Within PBEsol, ordered Cr3Sn0.75Si0.25 in Fm-3 is found to have a density of states within about 0.4 eV of the Fermi level of 0.886 states/eV per atom, a shear modulus (Hill average) of 107.6 GPa, a Young's modulus (Hill average) of 276.9 GPa, a highest zone-centre vibration of the computed cell of 401.9 cm⁻¹, an energy of mixing from Cr3Si and Cr3Sn in the Pm-3n structure of 3.511 meV/atom and a Poisson's ratio (Hill average) of 0.287.
A (110)-oriented surface of Ta3Mo2Fe in P4/mmm (4.5 Å film) was studied in EAM (force field), where its surface energy equals 2.16 J/m².
Within HSEsol, a (100)-oriented surface of CsKS in P4/nmm (10.1 Å film) is found to have a calculated band gap of 2.49 eV.
The (11-20) surface of Mg2Cd2S3Te in P3m1 (6.3 Å film) was studied in LDA, where its electron affinity equals 3.69 eV.
TaTi2NbAl4 in I4/mmm was studied in r2SCAN+SOC, where its density of states within about 0.4 eV of the Fermi level equals 0.618 states/eV per atom.
A (110)-oriented surface of BaSr4Ca8 in C2/m (5.2 Å film) was studied in HSE12, where its work function equals 2.59 eV.
Within PBEsol, a (001)-oriented surface of CoCu2 in I4/mmm (16.5 Å film) is found to have a mean distance to the nearest neighbour of 2.452 Å, a distance between the film's outermost nuclei of 14.58 Å and a shortest distance between two atoms of 2.452 Å.
A (11-20)-oriented surface of GaAl3As3Sb in P3m1 (6.1 Å film) was studied in r2SCAN, where its electron affinity equals 4.45 eV.
Within r2SCAN+D3(BJ), a (11-20)-oriented surface of Nb3PdS6 in R-3 (8.7 Å film) is found to have a density of states within about 0.2 eV of the Fermi level of 0.365 states/eV per atom.
Within r2SCAN+D3(BJ)-ATM, YAgS2 in P3m1 is found to have an electron effective mass of 0.90 electron masses.
Pt2Al3 in P-3m1 was studied in HSE06, where its density of states within about 0.4 eV of the Fermi level equals 0.158 states/eV per atom.
The (110) surface of TiFe3Al2 in P4/mmm (12.2 Å film) was studied in PBEsol, where its density of states within about 0.2 eV of the Fermi level equals 0.933 states/eV per atom, its spin polarisation near the Fermi level equals -32.23 % and its largest spin moment on one atom equals 1.991 μB.
Within r2SCAN, a (11-20)-cut slab of Mg2YAs2 (about 11 Å thick (on the ordered crystal's own axes)) is found to have a work function of 3.35 eV.
Within PBEsol+DMFT, Cs5Nb2S4Cl9 in Immm is found to have a largest lasting moment of a d shell in the paramagnet of 0.000 μB and a largest instantaneous moment of a d shell of 1.563 μB.
Within HSE12, a (11-20)-oriented surface of CoAg in P3m1 (4.0 Å film) is found to have a calculated band gap of 0.00 eV.
The neutral point defect V_{Zn} (site 3 of 3) in Ca2Zn4Ga3Si in P-4m2 (30-atom cell, from the pure elements) was studied in BEEF-vdW (remark: doubtful: it includes the strain energy of another functional's geometry), where its formation energy equals 0.10 eV.